Calculated properties

Q: What does r²SCAN give for Ru self-diffusion along the coincidence interface of Ru(0001) with Ti(0001) (CSL-type match of 16:13 surface cells, in-plane rotation 13.9°, Ti strain 2.2% and 2.2%) (remark: this method missed its lab check; an idealized interface; metastable, as the host can rebuild around the defect)?
A: The formation energy of the Ru vacancy is 2.04 eV and the formation energy of the Ru self-interstitial is 0.27 eV.